Crystal & System & Method & Remark & La solution energy with hexagonal La2O3 as reactant and monoclinic HfO2 as product [eV per La] \\
\hline
Pca2_1 Hf0.5Zr0.5O2 (111) slab in vacuum (6 cation layers) & polar axis c, Hf and Zr in alternate planes, with 1 × (OH⁻ added on the positive face and H⁺ added on the negative face), doped with 2 La for Hf and 1 O vacancy per 45 Å² cell, dopants in the outermost cation layer at the polarization's negative face & r2SCAN+rVV10 & not checked against measurements & -0.750 \\